Nd6Dy9H4O15F11 [Cm] was studied in DFT (r2SCAN), where its bulk modulus equals 139 GPa.